DFT results

tetragonal In15 Ru1 Sb16 (I-4m2, No. 119) was studied in r2SCAN+rVV10, where its elastic shear modulus equals 19 GPa and its elastic modulus (E) equals 50 GPa. monoclinic Ag1 Bi5 La6 (C2/m, No. 12) was studied in r2SCAN, where its bulk modulus equals 49 GPa. a (0001)-oriented trigonal Ga2 Mg3 O18 Te4 surface (P321, No. 150) was studied in r2SCAN, where its surface energy equals 1.07 J/m2. tetragonal Ag1 Hf4 Hg1 (P4/mmm, No. 123) was studied in r2SCAN+rVV10, where its total magnetic moment per atom equals 0.00 Bohr magnetons per atom. monoclinic Be2 Mg1 O4 Zn1 (Pc, No. 7) was studied in r2SCAN, where its crystal density equals 3.95 g/cm³, its formation energy with respect to competing phases equals 60 meV per atom and its atomization energy per atom equals 5.33 eV/atom. antiperovskite Sr3SnO was studied in r2SCAN+rVV10, where its crystal density equals 4.92 g/cm³, its formation energy with respect to competing phases equals -65 meV per atom, its atomization energy per atom equals 4.17 eV/atom and its electronic DOS g(EF) equals 0.00 per eV per atom. In experiments on it, the density is 4.78 g/cm³ (perovskite type). MgNb3O6 (P-62m) was studied in r2SCAN, where its ΔHf equals -2.70 eV/atom. Within PBEsol, a (11-20)-oriented rhombohedral Al1 Be3 Cu1 O5 surface (R3m, No. 160) is found to have a surface energy of 1.51 J/m2. Within r2SCAN+rVV10, orthorhombic Pt1 S1 Sn1 (Pca21, No. 29) is found to have a volume per atom of 19.3 A^3/atom. Within r2SCAN+rVV10, rhombohedral Ba1 O7 Pd3 (R-3, No. 148) is found to have a total magnetic moment per atom of 0.00 Bohr magnetons per atom. Within HSE06, triclinic Cl2 F4 Rb2 Te1 (P-1, No. 2) is found to have a calculated energy gap of 5.20 eV. trigonal N10 Si2 Ta2 Ti5 (P-3m1, No. 164) was studied in PBEsol, where its crystal density equals 7.03 g/cm³, its formation energy with respect to competing phases equals 23 meV per atom and its electronic DOS g(EF) equals 0.21 per eV per atom.